Compound, Symmetry, Functional, Result
BiPbFrCl6, P312, r2SCAN+rVV10, Bader volume averaged over Fr sites 45.1 Å3; Bader volume averaged over Pb sites 24.6 Å3; Bader volume averaged over Bi sites 20.5 Å3; Bader volume averaged over Cl sites 36.1 Å3
AuSn4Se2S, P2/m, r2SCAN+rVV10, second-order elastic constant C46 17.4 GPa
Al2GaPd8, C2/m, r2SCAN, "L* (CIELAB colour) 81; CIE a* 0.00; CIELAB b* (+ yellow, − blue) 4; C* 4"
In3Tl6Br14, P3, r2SCAN+rVV10, net magnetic moment μ 0.00 μ_B/atom
Th2Al, I4/mcm, r2SCAN, magnitude of the Al quadrupole coupling constant 4.39 MHz; highest nuclear quadrupole resonance frequency of aluminum 1.32 MHz
Sr3KBr7, Cmcm, r2SCAN+rVV10 shifted to the HSE06 gap, a-axis refractive index at 589 nm 1.74; refractive index at 589 nm for light polarized along b 1.74; RI at 589 nm (along c) 1.75
NaTlLaCl5, C2/c, r2SCAN+rVV10, average QTAIM charge of Na 0.88 e; average QTAIM charge of Tl 0.78 e; average QTAIM charge of La 2.13 e; average QTAIM charge of Cl -0.76 e
Zn2LaSi2, P4/mmm, r2SCAN, electronic density of states at the Fermi level N(E_F) 0.28 per eV per atom
SnIn15O24, R-3, r2SCAN, elastic shear modulus 62.6 GPa; tensile modulus 167 GPa; Poisson coefficient 0.33; density 7.01 g/cm3; bulk modulus of elasticity 166 GPa; universal anisotropy index (5G_V/G_R + K_V/K_R − 6) 0.01
CuZn6Al2, C2/m, r2SCAN, Im ε_inter at ħω = 3 eV 13; Im ε_inter at ħω = 5 eV 3.1
SnMgSc6, P4/mmm, r2SCAN, volume per atom 23.6 A^3/atom
Mn4Ni15In, P4/mmm, r2SCAN, net magnetic moment μ 1.16 μ_B/atom